First-principles data

DFT (r2SCAN) run on L10 CoPt in P4/mmm, no. 123 (remark: doubtful) finished: mixing enthalpy (reference states: Co and Pt, both in space group Fm-3m) = -142.1 meV/atom
PBEsol+SOC run on CoPt7 in Fm-3m (remark: doubtful: it includes the strain energy of another functional's geometry) finished: mixing enthalpy (reference states: Co and Pt, both in space group Fm-3m) = -10.35 meV/atom